Calculated properties

ZnTe (F-43m), Ge incorporated on the Te sublattice (Ge<sub>Te</sub>) by r²SCAN+rVV10 with HSE06 band edges => highest stable charge 1 e, lowest stable charge -2 e